Simulation summary

Calculations on neutral interstitial fluorine in trigonal BaOsFeO6 [P312, trigonal] (27-atom cell) with HSE (remark: doubtful) yield a net spin magnetic moment per cell of 5 Bohr magnetons and a maximum site-projected spin moment of 3.335 Bohr magnetons.
Calculations on iron substituting for gallium (site 2 of 5) in trigonal Ga5Al3N7P [P3m1, trigonal] (6.67% Fe) with SOGGA11 (remark: doubtful: the moment doesn't fit the electron count, so bands are partly filled on this k-mesh) yield a net spin magnetic moment per cell of 4.059 Bohr magnetons and a maximum site-projected spin moment of 3.381 Bohr magnetons.
Calculations on a neutral yttrium self-interstitial in monoclinic Y2ZrO5 [C2/c, monoclinic] (32-atom cell) with r²SCAN yield a net spin magnetic moment per cell of 1 Bohr magnetons and a maximum site-projected spin moment of 0.173 Bohr magnetons.
With r²SCAN, we obtain for Co substituting for Sn in CaSnO3 [R-3] (1 in 8) a net spin magnetic moment per cell of 5 Bohr magnetons and a maximum site-projected spin moment of 3.215 Bohr magnetons.
With LDA, we obtain for silicon substituting for aluminum in orthorhombic ZnCrAlS4 [Imma, orthorhombic] (1 in 4) a net spin magnetic moment per cell of 11 Bohr magnetons and a maximum site-projected spin moment of 2.655 Bohr magnetons.
Calculations on a neutral Pt vacancy (site 2 of 3) in a sheet of V2Pt3S3Se7 (30-atom cell) with r²SCAN yield a net spin magnetic moment per cell of 4 Bohr magnetons and a maximum site-projected spin moment of 1.191 Bohr magnetons.
With r2SCAN+rVV10, we obtain for hexagonal Na8SbSe7 [P-6m2, hexagonal] (close pair) a net spin magnetic moment per cell of 2 Bohr magnetons and a maximum site-projected spin moment of 0.355 Bohr magnetons.
With r2SCAN+D3(BJ), we obtain for Si substituting for N in In6NP5 [P3m1] (1 in 4) (remark: doubtful: the moment doesn't fit the electron count, so bands are partly filled on this k-mesh) a net spin magnetic moment per cell of 1.199 Bohr magnetons and a maximum site-projected spin moment of 0.286 Bohr magnetons.